Simulation summary

At the r²SCAN+U shifted to the HSE06 gap level, MnZr2TaO8 (space group C2/m) shows a long-wavelength refractive index of 2.14, an electronic contribution to the dielectric constant of 4.60, a 589 nm refractive index of 2.21, a long-wavelength birefringence of 0.206, a birefringence at 589 nm of 0.243 and a reciprocal dispersive power of 20. According to r²SCAN+rVV10 shifted to the HSE06 gap, TiLa3Se6 (space group No. 36) has a long-wavelength refractive index of 2.51, an electronic contribution to the dielectric constant of 6.30, a 589 nm refractive index of 2.42, a long-wavelength birefringence of 0.079, a birefringence at 589 nm of 0.110 and a photon energy at which the direct absorption coefficient reaches 1 μm⁻¹ of 1.73 eV.